Q: What does MS-B86bl give for a Sn substitutional on Al (Sn(Al)) in TiNbGaAl (space group Pmmm) (1/8 substitution)?
A: The N(E) within ~0.4 eV of EF is 0.536 states/eV per atom.

Task: estimate the r²SCAN+rVV10 result for a neutral In vacancy in InGaB2N4 (space group I-42m) (32-atom cell).
Answer: total magnetization of the cell 3 μB and largest local magnetic moment (spin contribution) 0.502 μB

Q: What does r²SCAN+D3(BJ) give for an ultrathin sheet of ordered WS0.5Te1.5 (space group Pm) (number of layers: 2) (remark: doubtful)?
A: The work function is 4.4 eV.

Q: What does PBEsol give for the (110) surface of AgCl (space group P42/mnm) (7.5 Å thick layer)?
A: The average nearest-neighbor distance is 2.458 angstrom, the film thickness (nucleus to nucleus) is 4.846 angstrom and the smallest interatomic separation is 2.428 angstrom.

Task: estimate the TM result for the (100) surface of SrMgPtGa2 (space group Imm2) (6.5 Å thick layer) (remark: doubtful: it includes the strain energy of another functional's geometry).
Answer: γ_surf 1.1 J/m^2

Task: estimate the PBEsol result for a Li substitutional on C (Li(C)) in SiC2N4 (space group Pn-3m) (1/16 substitution).
Answer: substitutional energy 4.9 eV

Task: estimate the r2SCAN result for Fe substituting for Ni in NiIn2Te4 (space group I-4) (1 in 5).
Answer: total magnetization of the cell 11.94 μB and largest local magnetic moment (spin contribution) 3.444 μB

Q: What does PBEsol give for Ir2AuZn3 (space group P4/mmm)?
A: The lowest optical phonon frequency at Γ (imaginary shown as negative) is 77.56 cm⁻¹.

Q: What does r²SCAN+rVV10 give for a Ta substitutional on W (Ta(W)) (next to 2 Ge and 8 Si) in WMoGeSi3 (space group P4/mmm) (1/8 substitution)?
A: The N(E) within ~0.4 eV of EF is 0.160 states/eV per atom.

Q: What does HISS give for the (100) surface of Ti2Te3 (space group C2/m) (12.0 Å thick layer) (remark: doubtful: it includes the strain energy of another functional's geometry)?
A: The γ_surf is 0.0 J/m^2.

Task: estimate the HSE12s result for the (010) surface of PdTeSe (space group P21/m) (9.8 Å thick layer).
Answer: calculated electronic band gap 0.0 eV

Q: What does r²SCAN+D3(BJ)+SOC give for the (001) surface of W4AlSe8 (space group F-43m) (5.1 Å thick layer)?
A: The calculated electronic band gap is 0.0 eV.

Task: estimate the PBEsol result for SrCaSe2S2 (space group Pnc2).
Answer: electron band mass 0.44 m_e

Q: What does LDA give for a Ti substitutional on Cu (Ti(Cu)) in chalcopyrite CuBS2 (25% Ti-doped) (remark: doubtful: the moment doesn't fit the electron count, so bands are partly filled on this k-mesh)?
A: The total magnetization of the cell is 2.579 μB and the largest local magnetic moment (spin contribution) is 1.270 μB.

Q: What does r²SCAN+D3(BJ) give for Nb5Pd4Au (space group P4/mmm)?
A: The N(E) within ~0.2 eV of EF is 0.765 states/eV per atom.

Task: estimate the r2SCAN result for a slab cut parallel to the (001) plane of FeAs (about 9 Å thick, with phosphorus in place of the outermost arsenic) (remark: doubtful).
Answer: work function 4.9 eV

Q: What does WC give for a neutral Au vacancy (next to 4 Al, 6 Au, 1 Mg and 3 Sc) in MgScAu4Al2 (space group R-3m) (32-atom cell, from the pure elements) (remark: doubtful: it includes the strain energy of another functional's geometry)?
A: The defect formation enthalpy ΔHf is 1.3 eV.

Q: What does HSE06 give for the (001) surface of Pb2O3 (space group P21/c) (10.8 Å thick layer)?
A: The ionization potential (IP) is 6.4 eV.

Q: What does HSE06 give for the (11-20) surface of LiLuSTe (space group P3m1) (10.2 Å thick layer)?
A: The calculated electronic band gap is 2.7 eV.

Q: What does r²SCAN+rVV10 give for a Sb substitutional on Se (Sb(Se)) in P2Se (space group P21/m) (1/8 substitution)?
A: The total magnetization of the cell is 0.931 μB and the largest local magnetic moment (spin contribution) is 0.229 μB.

Q: What does r2SCAN give for the (110) surface of RuH (space group Fm-3m) (5.6 Å thick layer)?
A: The film thickness (nucleus to nucleus) is 4.394 angstrom and the smallest interatomic separation is 1.927 angstrom.

Q: What does LDA give for a Bi substitutional on Sb (Bi(Sb)) in K2TlSbCl6 (space group R3) (1/4 substitution)?
A: The calculated max. energy gap near EF is 2.419 eV and the calculated gap between the highest occupied and lowest unoccupied levels is 2.419 eV.

Q: What does r2SCAN give for an In substitutional on Mg (In(Mg)) in MgBi2O6 (space group P42/mnm) (12.5% In-doped)?
A: The calculated gap between the highest occupied and lowest unoccupied levels is 0.000 eV.

Task: estimate the r²SCAN+rVV10 result for the (001) surface of Ca3CrN3 (space group Cmcm) (7.5 Å film) (remark: doubtful: the cells may be in different spin or electronic states, so their differences needn't come from the stated change).
Answer: magnetization M 0.0 μ_B/atom

Q: What does r2SCAN give for Zr6B2CS3 (space group P-1)?
A: The lattice parameter a is 3.504 angstrom, the unit-cell parameter b is 7.307 angstrom and the c lattice constant is 8.110 angstrom.

Q: What does PBEsol+DMFT give for Sc6MnAs2 (space group P-62m)?
A: The highest long-lived on-site d-electron moment in the paramagnetic (PM) phase is 0.190 μB, the max. d-shell μ_inst is 2.090 μB and the quasiparticle mass enhancement factor m*/mb is 1.037.

Q: What does HSE06 give for the (100) surface of HfGeS (space group P4/nmm) (5.4 Å thick layer)?
A: The N(E) within ~0.2 eV of EF is 0.464 states/eV per atom.

Q: What does SCAN+rVV10 give for the (11-20) surface of InGaAl3Sb5 (space group R3m) (8.8 Å thick layer)?
A: The ionization potential (IP) is 4.9 eV.

Q: What does r2SCAN give for Pd substituting for Ge in A15 Mo3Ge (space group Pm-3n) (1 in 8)?
A: The lattice parameter a is 4.939 angstrom, the average bond length at the dopant site (12 nearest neighbors) is 2.775 angstrom and the volume change per atom is 0.290 %.

Q: What does r2SCAN give for an As substitutional on P (As(P)) in BaFe2P2O8 (space group R-3) (1/8 substitution)?
A: The total magnetization of the cell is 32 μB and the largest local magnetic moment (spin contribution) is 3.628 μB.

Task: estimate the LDA result for NiZnAs (space group P4/nmm).
Answer: N(E) within ~0.2 eV of EF 0.436 states/eV per atom, Voigt–Reuss–Hill shear modulus 49.31 GPa, E_VRH 131.6 GPa, elastic modulus C11 195.9 GPa, elastic modulus C12 83.06 GPa and elastic modulus C13 96.02 GPa

Task: estimate the PBEsol result for the (111) surface of NiCd3 (space group Pm-3m) (4.7 Å thick layer).
Answer: work function 4.3 eV